r2SCAN+rVV10 gives Ag2AuTaTe4 (P-42m, No. 111) a bulk modulus of 25 GPa.
HSE06 hybrid DFT gives K4Sr28Pb11Bi28 (P23) a calculated least direct gap of 0.41 eV.
r2SCAN meta-GGA predicts that a (110) slab of Ra2YBiO6 (Fm-3m, No. 225) has a surface energy of 1.2 J/m².
r2SCAN meta-GGA predicts that Lu2Th3Sn3B (P6_3/mcm, No. 193) has a net magnetic moment of 0.0 μB per atom.
r2SCAN+D4 predicts that HgSe (C2/c, No. 15) has a net magnetic moment of 0.0 μB per atom.
r2SCAN meta-GGA gives PdAgAu (Cmmm) a volume of 16 Å³ per atom.
r2SCAN meta-GGA predicts that La8BiS7 (Fm-3m, No. 225) has a density of 5.94 g/cm³, an energy above competing phases of 48 meV/atom, a cohesive energy of 5.64 eV/atom and a states at Fermi level of 0.52 per eV per atom.
r2SCAN with the gap of HSE06, with independent particles predicts that LiBaSb (P6_3/mmc, No. 194) (gap: HSE06, wavelength: 450, period: 123, width: 37, height: 185) has a film's refractive index n at 450 nm of 3.45 and a film's extinction coefficient k at 450 nm of 1.79.
r2SCAN meta-GGA predicts that Y2Si7O2 (R-3m, No. 166) has a calculated band gap of 0.7 eV.
HSE06 with spin-orbit coupling predicts that YAl2(BO3)2(OH)3 (P3, No. 143) has a calculated band gap of 7.4 eV.
r2SCAN+rVV10 predicts that the (102) surface of NdBiBr (P4/nmm) has a work function of 3.1 eV.
Boltzmann equation in PET-MAD, on a structure that the potential relaxed and DFT didn't predicts that Cs2NaSb (R3m, No. 160) (temperature: 300) has a share of the lattice thermal conductivity that is tunnelling between modes at 300 K by the Boltzmann equation in a learned potential of 6.43 %, a share of the heat-carrying phonons' scattering that is by four-phonon collisions at 300 K by the Boltzmann equation in a learned potential of 17.2 %, a free path beyond which half of the heat is carried at 300 K by the Boltzmann equation in a learned potential of 14.0 nm, a lattice thermal conductivity along a at 300 K by the Boltzmann equation in a learned potential of 0.85 W/(m K), a lattice thermal conductivity along b at 300 K by the Boltzmann equation in a learned potential of 0.85 W/(m K) and a lattice thermal conductivity along c at 300 K by the Boltzmann equation in a learned potential of 0.57 W/(m K).
r2SCAN+rVV10 gives Li2BaS2 (I4/mmm, No. 139) a bulk modulus of 49 GPa.
r2SCAN, for the best-conducting or the mean polarisation gives CaBi3O7 (Pnma, No. 62) a photon energy at which transitions between bands give an ε2 of 1 for the best-conducting or the mean polarisation of 1.22 eV and an energy of the lowest plasmon for the best-conducting or the mean polarisation of 0.85 eV.
HSE06 hybrid DFT predicts that AsTe2 (P-3m1, No. 164) has a calculated band gap of 0.5 eV.
r2SCAN+rVV10 predicts that BiGeTe3 (P-31m, No. 162) (temperature: 300) has a lattice thermal conductivity along c at 300 K by the Boltzmann equation in r2SCAN of 0.93 W/(m K).
r2SCAN meta-GGA predicts that Sc6MoO12 (R-3) has a shear modulus of 80 GPa and a Young's modulus of 209 GPa.
r2SCAN meta-GGA gives FeCoPt2 (P4/mmm, No. 123) a largest atomic moment of 3.37 μB, a magnetisation of 1.27 T, a size of the spin polarisation at Fermi level of 34 % and a lead of parallel spins over the best other order of 22 meV per magnetic atom.
r2SCAN meta-GGA predicts that SrTc2Ge2 (Imma, No. 74) has a shear modulus of 67 GPa and a Young's modulus of 161 GPa.
r2SCAN meta-GGA predicts that a (11-23) slab of PaB12 (P6_3/mmc, No. 194) has a surface energy of 2.5 J/m².
r2SCAN meta-GGA predicts that the (110) surface of Cu2MnGe (I4/mmm) has a surface energy of 1.2 J/m².
r2SCAN meta-GGA gives BaAgSeF (P4/nmm) a formation energy of -2.3 eV per atom.
r2SCAN+rVV10 gives MgSb2Se2S2 (P6_3mc, No. 186) a static dielectric constant of 62.
DD-r2SCANH with spin-orbit coupling gives Nb3TeIBr3Cl3 (P3m1, No. 156) a calculated band gap of 1.8 eV.
r2SCAN meta-GGA gives Zr3Zn4Al5 (Pmmm, No. 47) a formation energy of -0.5 eV per atom.
revTPSS predicts that NaAg2 (Fd-3m, No. 227) has a net magnetic moment of 0.0 μB per atom.
r2SCAN0 gives Rb4Re2O9 (P21) an electronic permittivity of 2.47, a lowest optical vibration at Γ of 8 cm⁻¹ and a highest vibration at Γ, with the longitudinal shift of 979 cm⁻¹.
r2SCAN+rVV10 gives a (110) slab of ordered K0.5Na0.5GaSb4 (Pmn2_1, No. 31) a surface energy of 0.6 J/m².
r2SCAN meta-GGA predicts that a (230) slab of Mg2AlTaN4 (Pmn2_1, No. 31) has a surface energy of 1.6 J/m².
Boltzmann transport with scattering in proportion to the density of states (r2SCAN's bands fitted to HSE06's, with spin-orbit coupling) predicts that K2BiVO6 (Pnma, No. 62) (temperature: 900, bands: hse06, doping: 19) has a Seebeck coefficient with 10¹⁹ electrons per cm³ at 900 K, with scattering in proportion to the density of states of -537 μV/K and a Seebeck coefficient with 10¹⁹ holes per cm³ at 900 K, with scattering in proportion to the density of states of 703 μV/K.
r2SCAN+U predicts that Na2NiTiO4 (P2/c, No. 13) has a shear modulus of 78 GPa and a Young's modulus of 195 GPa.
Boltzmann equation in PET-OMat, on a structure that the potential relaxed and DFT didn't predicts that CaCrP2O7 (P-1, No. 2) (temperature: 600) has a mean width of the phonons, as a share of their frequency, at 600 K by the Boltzmann equation in a learned potential of 10.48 %.